First-principles data

1. hydroxylated monoclinic HfO$_{2}$(-111) with terminal and bridging OH densities of 2.3 and 2.3 nm⁻² respectively, band of the antisymmetric Hf-O stretch of OH bonded to two Hf (mixed with the skeletal bend at Hf bonded to seven O; one mode per cell) at the reacting site after the step O-H* + HfI4 → O-HfI3* + HI, cell area 1.3 nm²: PBEsol (remark: not checked against measurements; the product may have lower forms; less sure, as it couples to atoms that were held; rough, from few k-points) infrared intensity (per cell, summed over both in-plane directions) 110 km/mol
2. (001) face of silicon (2×1 structure, rest of the surface covered with H), band of the scissor of SiH2 bonded to two Si (one mode per cell) at the reacting site before the step Cl* + H* → HCl(g) (with both atoms from the first of two neighbouring top atoms that aren't dimerised (SiH-Cl and SiH-H); each site atom also has an outer H), cell area 2.4 nm²: PBEsol (remark: not checked against measurements; rough, from few k-points) infrared intensity (per cell, summed over both in-plane directions) 4.4 km/mol
3. β-Si3N4(0001) with 6.0 NH2 and 6.0 NH per nm², band of the N-H stretch of weakly hydrogen-bonded NH2 bonded to Hf and Si (the higher in wavenumber of 2 such; one mode per cell) at the reacting site after the step N-HfCl3* + NH3 → N-HfCl2(NH2)* + HCl (earlier: HfCl4 binds at N-H and loses Cl as HCl), 1.5 nm² cell: PBEsol (remark: not checked against measurements; the product may have lower forms; rough, from few k-points) infrared intensity (per cell, summed over both in-plane directions) 220 km/mol
4. GaN(0001) with NH$_{2}$ and NH$_{3}$ coadsorbed in a 3:1 ratio and occupying all top-layer Ga sites, band of the Ga-N stretch of NH2 bonded to Ga (mixed with the torsion of NH2 bonded to Ga; motion of the slab's own bonds; 10 modes per cell), cell area 1.0 nm²: PBEsol (remark: not checked against measurements; the slab has an unscreened polarization field) infrared intensity (per cell, field normal to the surface) 59 km/mol
5. hydroxylated α-Al$_{2}$O$_{3}$(0001) slab bearing 15.3 bridging OH per square nanometer of surface, band of the O-H stretch of hydrogen-bonded OH bonded to two Al and Mo (the higher in wavenumber of 2 such; one mode per cell) at the reacting site after the step O-H* + MoOCl4 → O-MoOCl3* + HCl, cell area 1.4 nm²: rev-vdW-DF2 (remark: not checked against measurements; the product may have lower forms) infrared intensity (per cell, field normal to the surface) 5.5 km/mol
6. bare Ru(0001), band of the in-plane vibration of H bonded to three Ru (the higher in wavenumber of 2 such; one mode per cell) at the reacting site before the step Et* + H* → C2H6 (earlier: C2H6 dissociates at a bond to H), 1.0 nm² cell: PBEsol (remark: not checked against measurements) infrared intensity (per cell, field normal to the surface) 0.0 km/mol
7. Cu(111) with no preadsorbed species, band of the skeletal bend at CH bonded to two C (mixed with the skeletal bend at CH bonded to two C and Cu; skeletal bend at C bonded to two C and N; the 5th highest in wavenumber of 5 such; one mode per cell) at the reacting site after the step aniline → NHPh* + H* (aniline dissociates at a bond to H), cell area 0.9 nm²: PBEsol (remark: not checked against measurements; the product may have lower forms) infrared intensity (per cell, field normal to the surface) 0.3 km/mol
8. AlN(10-10) surface with each top-layer Al capped by one NH$_{2}$ and each top-layer N by one H, band of the N-H stretch of hydrogen-bonded NH bonded to three Al (one mode per cell) at the reacting site after the step N-H* + Hf(NEtMe)4 → N-Hf(NEtMe)3* + HNEtMe, cell area 0.9 nm²: PBEsol (remark: not checked against measurements; the product may have lower forms) infrared intensity (per cell, field normal to the surface) 26 km/mol
9. a-SiO$_{2}$ surface at a coverage of 4.1 OH/nm², band of the bend of OH bonded to Si (mixed with the Si-O stretch of OH bonded to Si; motion of the slab's own bonds; the lower in wavenumber of 2 such; one mode per cell) at the reacting site before the step O-H* + SiCl4 → O-SiCl3* + HCl, cell area 1.5 nm²: rev-vdW-DF2 (remark: not checked against measurements; one small patch, and a learned potential made the glass; less sure, as it couples to atoms that were held) infrared intensity (per cell, field normal to the surface) 20 km/mol
10. 4H-SiC(0001) with each surface Si atom singly terminated by hydrogen, band of the Si-H stretch of SiH bonded to three C (5 modes per cell) at the reacting site before the step Si-H* + MoO2Cl2 → Si-MoO2Cl* + HCl, cell area 1.0 nm²: PBEsol (remark: not checked against measurements; rough, from few k-points) infrared intensity (per cell, summed over both in-plane directions) 0.0 km/mol
11. Ge(100)-(2×1) surface made up of H–Ge–Ge–OH dimers with all OH groups on one side of the row, band of the O-H stretch of OH bonded to Ge (one mode per cell) at the reacting site after the step O-H* + SiMe3(NMe2) → O-SiMe3* + HNMe2, cell area 1.3 nm²: PBEsol (remark: not checked against measurements; the product may have lower forms; rough, from few k-points) infrared intensity (per cell, summed over both in-plane directions) 3.6 km/mol
12. Si$_{0.25}$Ge$_{0.75}$(001) slab with 2×1 reconstruction and H passivation of the remaining surface sites, band of the antisymmetric deformation of GeH3 bonded to Si (4 modes per cell) at the reacting site after the step Ge2H6(g) → GeH3* + GeH3* (at the two atoms of one dimer (bare Si and bare Si)), cell area 2.5 nm²: r²SCAN+rVV10 (remark: not checked against measurements; this method's intensities are noisy on Si and Ge, and weak ones by twofold or more; the product may have lower forms) infrared intensity (per cell, field normal to the surface) 2.3 km/mol